When InYPb2Ca2Te6 (C2/m, #12) is calculated with r2SCAN, the calculated band gap Eg is 1.09 eV. We ran HSE06 on TiPb2OF6 (C2/m, #12) and found that its calculated band gap Eg is 4.36 eV. We ran DD-r2SCANH with spin-orbit coupling on CdBe3Te4 (P-43m) and found that its calculated band gap Eg is 2.68 eV. When HfBaSi3O9 (P321, #150) is calculated with HSE06, the calculated band gap Eg is 6.38 eV. When CuGeSiO5 (Pnnm, #58) is calculated with r2SCAN+U+rVV10, the calculated band gap Eg is 2.51 eV. When AcWN3 (P41) is calculated with HSE06, the calculated band gap Eg is 1.54 eV. We ran r2SCAN on β-Ge3N4 (P63/m) and found that its calculated band gap Eg is 2.54 eV. When InRuLaH2 (P63/mmc, #194) is calculated with r2SCAN, the calculated band gap Eg is 0.00 eV. When full-Heusler Pd2YSb is calculated with r2SCAN, the calculated band gap Eg is 0.00 eV. When K12Zn5GeS12 (P1) is calculated with HSE06, the calculated band gap Eg is 2.54 eV. We ran HSE06 on SnMnO4 (Cmmm, #65) and found that its calculated band gap Eg is 2.37 eV. When BiK3O (C2/m, #12) is calculated with G0W0 with spin-orbit coupling, the calculated band gap Eg is 0.99 eV. We ran HSE06 on Sr2MgHfO5 (Ima2) and found that its calculated band gap Eg is 5.20 eV. We ran HSE06 with spin-orbit coupling on BiGeTe3 (R-3, #148) and found that its calculated band gap Eg is 0.16 eV. When HfGe7Si4Se24 (P1, #1) is calculated with HSE06, the calculated band gap Eg is 2.04 eV. When Ga16Y7Sb (Amm2, #38) is calculated with r2SCAN, the calculated band gap Eg is 0.00 eV.